Simulation summary

Compound, Space group, System, Functional, Wavenumber of the lowest-lying optical phonon at the Brillouin zone centre (negative if imaginary) [cm-1]
GaHfCo₂, "P4/mmm, no. 123", "(001) biaxial strain, ε = +1.5%", MACE-MPA-0 (machine-learned potential), 103.5
NaYSTe, "R3m, no. 160", in the YInSTe lattice, hybrid DFT (HSE06), 66.24
Ti₄NO, "P2/m, no. 10", in the Ti₄CO lattice, hybrid DFT (HSE06), 168.4
Rh₂BaAsP, "I4mm, no. 107", -, hybrid DFT (HSE06), 81.94